Simulation summary

compound & space group & case & method & remark & ¹¹⁵In isotropic hyperfine constant [MHz] & ¹¹⁵In anisotropic HF coupling A_aniso (A∥ = A_iso + 2A_aniso) [MHz] \\
\hline
bixbyite In2O3 & Ia-3 & gallium–molybdenum defect pair (Ga_In–Mo_In), charge +2, spin 1/2, on the In site with 6 O at a mean 2.19 Å and the In site with 6 O at a mean 2.19 Å, about C1 symmetry, nucleus: In with 6 O at 2.12 to 2.29 Å, 3.38 Å from the atom with the most spin & DD-PBE0 on HSE06 geometries & the isotropic part lacks core polarization & 190 & 4.75 \\